Computed values

r2SCAN+rVV10 gives a perovskite CaTiO<sub>3</sub> supercell of 8 formula units with 1 Ti replaced by Mg and another 2 by Ta (stress-free P1 structure, lowest-energy arrangement identified) (remark: not checked against measurements) an average Ta bond length of 1.975 Å, a minimum first-shell bond length R<sub>min</sub> of Ta of 1.932 Å, an effective coordination number (ECoN) of Ta of 5.9, a maximum displacement d<sub>max</sub> of Ta from its ideal site of 0.01 Å and a maximum displacement d<sub>max</sub> of O from its ideal site of 0.53 Å.